First-principles data

## 4H-carborundum, Cr hopping between interstitial positions, singly positive, unpaired electrons: 1
HSE06 results
remark: If the spin changes on the way, to 3 unpaired electrons, the barrier in r2SCAN could be as low as 3.01 eV; If the spin changes on the way, to 3 unpaired electrons, the barrier in HSE06 could be as low as 3.01 eV; If the spin changes on the way, to 5 unpaired electrons, the barrier in r2SCAN in the smaller cell could be as low as 3.12 eV; this method missed its lab check
hopping barrier within the (0 0 1) plane: 3.39 eV

## BaCu2Se2 (Pnma, #62), neutral Cu vacancy, site 4c at 0.08 0.25 0.46, Cu-rich
r²SCAN results
formation energy E_f: -0.30 eV

## Rb3Ac2BiS6 (C2/m), Pb on Bi's site
r2SCAN+rVV10 with HSE06 band edges results
(0/-) CTL above the VBM: 0.94 eV
(0/-) CTL below the CBM: 2.82 eV

## Sm(SeO3)Cl (Pnma, #62), S-on-Cl substitution
HSE06 results
remark: further charges may be stable; 4f levels left out
(2+/+) CTL above the VBM: 1.73 eV
(2+/+) CTL below the CBM: 4.31 eV
(+/0) CTL above the VBM: 2.06 eV
(+/0) CTL below the CBM: 3.98 eV
(0/-) CTL above the VBM: 2.67 eV
(0/-) CTL below the CBM: 3.37 eV

## thallium monoiodide (111) (Cmcm, #63), terminated by Tl over I
r2SCAN+rVV10 results
surface formation energy: 0.22 J/m2

## 2H-moly disulfide (P6_3/mmc, #194), complex formed by a Nb-on-Mo substitution and an O-on-S substitution
HSE06 results
pair binding energy (> 0 is attractive) for Nb_{Mo}[-] + O_{S}[0] ⇌ (Nb_{Mo}–O_{S})[-]: 0.24 eV

## NdRh3Si2 (101) (Imma, #74), terminated by a half-occupied layer of Rh over 2 Si
r²SCAN results
WF: 4.34 eV

## Sc2Fe3Si5 (P4/mnc), (101) surface, ending in ScSi over Si
r²SCAN results
surface formation energy: 1.55 J/m2

## B-type yttrium sesquioxide, O vacancy, site 4i at 0.03 0 0.66
HSE06 results
remark: further charges may be stable
(2+/+) CTL above the VBM: 3.77 eV
(2+/+) CTL below the CBM: 1.84 eV
(+/0) CTL above the VBM: 4.30 eV
(+/0) CTL below the CBM: 1.30 eV
(0/-) CTL above the VBM: 5.19 eV
(0/-) CTL below the CBM: 0.42 eV

## plumbic oxide (100) (Pnma, #62), terminated by O over O and Pb
r²SCAN results
shift of the outer O atoms toward the vacuum, relative to the slab midplane: -0.05 Å

## Ba2Ge (Pnma), (100) surface, ending in Ba over Ba
r²SCAN results
shift of the outer Ba atoms toward the vacuum, relative to the slab midplane: -0.58 Å

## Li5NbO5 (001) (C2/m, #12), terminated by a half-occupied layer of Li over Li and O, from the bulk band edges
r²SCAN results
ionization energy: 4.45 eV

## beryllium monoxide (0001) (P6_3/m, #176), terminated by BeO over BeO
r²SCAN results
shift of the outer Be atoms toward the vacuum, relative to the slab midplane: -0.17 Å
shift of the outer O atoms toward the vacuum, relative to the slab midplane: -0.01 Å

## W7MoSe16 (P-6m2, #187), interstitial W
r2SCAN+rVV10 with HSE06 band edges results
number of unpaired electrons (q = +3): 3
number of unpaired electrons (q = +2): 2
number of unpaired electrons (q = 0): 0.00
number of unpaired electrons (q = -1): 1
number of unpaired electrons (q = -2): 0.00

## ZrS2 (P63mc), Ta on Zr's site
HSE06 results
remark: further charges may be stable
(+/0) CTL above the VBM: 1.37 eV
(+/0) CTL below the CBM: 0.41 eV

## BaSr2Zn2Si2 (R-3m)
r2SCAN+rVV10 results
first-neighbor distance r(Zn–Si): 2.48 Å
first-neighbor distance r(Sr–Si): 3.28 Å
first-neighbor distance r(Ba–Zn): 3.50 Å

## AgScSnS4 (001) (Imma, #74), terminated by Ag over 2 S and, on the other side, terminated by Sn2S4 over Ag
r²SCAN results
avg. surface energy γs: 0.49 J/m2
energy of occupied surface states above the valence band maximum: 0.14 eV
mean tensile surface stress averaged over in-plane directions: 0.6 N/m

## Sc3GaO6 (R-3, #148), Mg-on-Sc substitution
r2SCAN with HSE06 band edges results
remark: further charges may be stable
full width at half maximum of the emission band at 300 K for electron capture at charge 0: 0.67 eV

## garnet-type Ca3In2Si3O12, Co-on-In substitution, in the growth that favours it most
r2SCAN with HSE06 band edges results
remark: further charges may be stable
energy of defect formation with the Fermi level at the gap centre: 0.71 eV

## Ba2LaNbO6 (C2/m, #12), Cr-on-Nb substitution
r2SCAN with HSE06 band edges results
ZPL (e⁻ capture at q = 0): 2.56 eV
lattice relaxation energy for electron capture by the 0 charge state: 0.84 eV
average phonon energy for electron capture in charge state 0: 75 meV
lower-bound estimate of the Huang–Rhys parameter S for electron trapping in charge state 0: 11.2
classical energy barrier to non-radiative electron capture by the defect in charge state 0: 0.87 eV
Eem (radiative e⁻ capture, initial charge 0): 1.72 eV

## HfMn6Sn6 (10-10) (P6/mmm, #191), terminated by a half-occupied layer of Sn over 4 Mn and, on the other side, terminated by a half-occupied layer of Sn over HfMn2Sn2
r²SCAN results
avg. surface energy γs: 1.09 J/m2
mean tensile surface stress averaged over in-plane directions: 1.0 N/m

## beta-magnesium pyrovanadate, H interstitial defect
DD-RSH-CAM results
(+/0) CTL above the VBM: 2.66 eV
(+/0) CTL below the CBM: 3.88 eV
(0/-) CTL above the VBM: 3.33 eV
(0/-) CTL below the CBM: 3.21 eV

## lanthanum copper oxyselenide (P4/nmm, #129)
r²SCAN results
enthalpy of formation: -2.22 eV atom⁻¹

## MgGa2Br4 (C2/m, #12)
r2SCAN+rVV10 results
layer thickness between outermost atomic planes: 3.40 Å
bulk interlayer spacing: 5.39 Å
closest atomic contact between neighboring layers: 3.50 Å

## chalcopyrite silver gallium disulfide, Si-on-Ga substitution, in the growth that favours it most
r2SCAN with HSE06 band edges results
energy of formation for net charge +1 with the electron chemical potential at the VBM: -0.77 eV
energy of formation for net charge 0 with the electron chemical potential at the VBM: 1.45 eV
energy of formation for net charge -1 with the electron chemical potential at the VBM: 4.13 eV

## Hf2NiRuSb2 (110) (I-42d, #122), terminated by Hf2NiRuSb2 over Hf2NiRuSb2
r²SCAN results
theoretical surface band gap: 0.28 eV

## NbN (I41md), (001) surface, ending in N over Nb, from the bulk band edges
HSE06 results
electron affinity (EA): 4.72 eV

## Hf0.048Pt0.952Se2 (P-3m1, #164), randomly mixed alloy
r2SCAN+rVV10 results
mean separation between nearest-neighbor platinum and selenium atoms: 2.51 Å
mean separation between nearest-neighbor hafnium and selenium atoms: 2.67 Å

## CrO(PO4) (P4/n)
r2SCAN+U+rVV10 results
μ_Cr: 0.83 μ_B

## forsterite (dimagnesium silicate) (Pnma, #62), antisite Si on the Mg sublattice, site 4c at 0.22 0.25 0.49
DD-RSH-CAM results
remark: further charges may be stable
(2+/0) CTL above the VBM: 6.57 eV
(2+/0) CTL below the CBM: 2.54 eV

## monteponite (cadmium monoxide), Y-on-Cd substitution
HSE06 results
(+/0) CTL above the VBM: 0.90 eV
(+/0) CTL below the CBM: 0.00 eV

## C10H8CoN6O4S2 (P-1), (100) surface, ending in 2 H (out of CH2O) over S and 2 C, from the bulk band edges
HSE06 results
ionization energy: 6.19 eV